## bis(bis(trimethylsilyl)amido)germanium adsorbed on α-cristobalite SiO2(101) with 4.9 single silanols per nm², coverage 0.61 per nm², intact
RPBE-D3//r²SCAN+rVV10 results
remark: the same calculation in r2SCAN+rVV10 missed its lab check
binding energy to the surface (negative if bound): -0.85 eV

## atomic Cl adsorbed on fluorinated bixbyite Y2O3(111), with 3.1 bridging F per nm², coverage 0.52 per nm²
HSE06-D3//r²SCAN+rVV10 results
remark: not checked against measurements; the program warned about an electronic state; a self-trapped state could be lower; the gap nearly closes, so it's sensitive to the cell and method
binding energy to the surface (negative if bound): -1.52 eV
ΔE_ads relative to ½ Cl2(g): -0.21 eV

## NMe2Pr adsorbed on hydroxylated α-Al2O3(0001), with 15.3 bridging OH per nm², coverage 0.73 per nm², intact
rev-vdW-DF2//r²SCAN+rVV10 results
remark: not checked against measurements
binding energy to the surface (negative if bound): -0.73 eV

## SiH4 adsorbed on a bare NiAl(110) slab, coverage 1.08 per nm², intact
r²SCAN+rVV10 results
remark: this method missed its lab check; partly dissociated, with a bond stretched by over 18%
binding energy to the surface (negative if bound): -1.18 eV

## acetylacetone (enol) adsorbed on bare Si(100), with buckled dimers (p(2×2)), coverage 0.85 per nm², intact
RPA@PBEsol//r²SCAN+rVV10 results
remark: the same calculation in CCSD(T)-corrected RPA+rSE missed its lab check; at best metastable, as a reacted form is lower in r2SCAN+rVV10
binding energy to the surface (negative if bound): -2.52 eV

## BuOH adsorbed on bare Ru(0001), coverage 0.99 per nm², intact
r²SCAN+rVV10 results
remark: this method missed its lab check
binding energy to the surface (negative if bound): -1.29 eV

## HCl bound to hydroxylated monoclinic HfO2(001), areal density of bridging OH 7.6/nm², coverage 0.95 per nm², intact
HSE06-D3//r²SCAN+rVV10 results
remark: not checked against measurements; at best metastable, as a reacted form is lower in r2SCAN+rVV10
binding energy to the surface (negative if bound): -0.40 eV

## InMe3 adsorbed on bare anatase TiO2(101), coverage 0.86 per nm², intact
RPA+rSE@PBEsol//r²SCAN+rVV10 results
remark: not checked against measurements
binding energy to the surface (negative if bound): -1.40 eV

## HCl adsorbed on 4H-SiC(0001) with monolayer H termination of the top Si atoms, coverage 1.02 per nm², intact
RPA@PBEsol//r²SCAN+rVV10 results
remark: not checked against measurements
binding energy to the surface (negative if bound): -0.06 eV

## NO adsorbed on Al/Sc-terminated Al3Sc(111)
r²SCAN+rVV10//rev-vdW-DF2 results
remark: the same calculation in rev-vdW-DF2 missed its lab check
ΔE_ads (negative for stable adsorption): -3.21 eV
energy of formation from NH3(g), H2O(g) and H2(g): 1.25 eV

## SiCl3I* on Si-terminated CoSi2(111)
optB88-vdW//rev-vdW-DF2 results
remark: the same calculation in rev-vdW-DF2 missed its lab check
ΔE_ads (negative for stable adsorption): -0.61 eV
formation energy ΔEf with respect to gaseous HCl, SiH4, HI and H2: -3.70 eV

## MoCl5 adsorbed on Mo(110) with an O precoverage of 10.7 nm⁻², 1.12 nm² cell
optB88-vdW//rev-vdW-DF2 results
remark: the same calculation in rev-vdW-DF2 missed its lab check on clean surfaces; the layer rearranges into a higher form than its reference, and a lower one may exist; it may split as it lands; the layer has a lower arrangement that the search missed
ΔE_ads (negative for stable adsorption): -2.71 eV